First-principles data

## potassium sodium zinc selenide K<sub>3</sub>NaZn<sub>2</sub>Se<sub>4</sub> (Cm)
GGA-PBEsol results
static dielectric constant ε<sub>0</sub>: 10.5

## Al<sub>2</sub>Ga<sub>2</sub>S<sub>7</sub>Sr<sub>2</sub>Te (Cm)
GGA-PBEsol results
static dielectric constant ε<sub>0</sub>: 10.0

## ordered LiCl<sub>0.5</sub>Br<sub>0.5</sub> (I-42d)
r²SCAN results
static dielectric constant ε<sub>0</sub>: 4.6

## Cu2ZnSiS4 (Pmn21), at 5 GPa
GGA-PBEsol results
static dielectric constant ε<sub>0</sub>: 9.4

## barium radium palladium oxide BaRaPd<sub>2</sub>O<sub>6</sub> (P3m1)
r²SCAN results
static dielectric constant ε<sub>0</sub>: 15.2

## Cd<sub>3</sub>Ga<sub>2</sub>InP<sub>3</sub>Se<sub>3</sub> (Cm)
GGA-PBEsol results
remark: doubtful
static dielectric constant ε<sub>0</sub>: 13.0

## silver vanadium telluride Ag<sub>3</sub>VTe<sub>4</sub> (P-43m)
GGA-PBEsol results
remark: doubtful
static dielectric constant ε<sub>0</sub>: 10.6

## beta-Y2Si2O7 (C2/m), +1.5% biaxial strain in the (100) plane
r²SCAN results
static dielectric constant ε<sub>0</sub>: 8.7